Computed values

r2SCAN+rVV10 gives W(NtBu)2(NMe2)2 adsorbed on bare anatase TiO2(101) (adsorbed as the whole molecule, 0.52 per square nanometre) an E<sub>def</sub>(surface) of 1.44 eV, an E(adsorbate in adsorbed geometry) − E(relaxed free adsorbate) of 2.44 eV, a ΔE<sub>int</sub> of the deformed adsorbate and slab of -5.98 eV and an adsorption energy contribution from nonlocal vdW correlation of -1.11 eV. r2SCAN+rVV10 gives Hf(OtBu)4 adsorbed on bare TiN(100) (adsorbed as the whole molecule, 0.56 per square nanometre) an E<sub>def</sub>(surface) of 0.93 eV, an E(adsorbate in adsorbed geometry) − E(relaxed free adsorbate) of 4.03 eV, a ΔE<sub>int</sub> of the deformed adsorbate and slab of -8.64 eV and an adsorption energy contribution from nonlocal vdW correlation of -1.87 eV. r2SCAN+rVV10 predicts that SiPh(OMe)3 adsorbed on hydroxylated α-Al2O3(0001), with 15.3 bridging OH per nm² (adsorbed as the whole molecule, 0.73 per square nanometre) has an E<sub>def</sub>(surface) of 0.08 eV, an E(adsorbate in adsorbed geometry) − E(relaxed free adsorbate) of 0.07 eV, a ΔE<sub>int</sub> of the deformed adsorbate and slab of -1.28 eV and an adsorption energy contribution from nonlocal vdW correlation of -0.65 eV. r2SCAN+rVV10 predicts that GeH<sub>4</sub> adsorbed on the hydroxylated monoclinic HfO<sub>2</sub> (-111) surface (2.3 terminal OH/nm² and 2.3 bridging OH/nm²) (adsorbed as the whole molecule, 0.76 per square nanometre) has an E<sub>def</sub>(surface) of 0.02 eV, an E(adsorbate in adsorbed geometry) − E(relaxed free adsorbate) of 0.01 eV, a ΔE<sub>int</sub> of the deformed adsorbate and slab of -0.50 eV, an adsorption energy contribution from nonlocal vdW correlation of -0.21 eV, a ΔZPE of adsorption of 0.06 eV and a highest harmonic wavenumber of the adsorbate of 2177 cm^-1.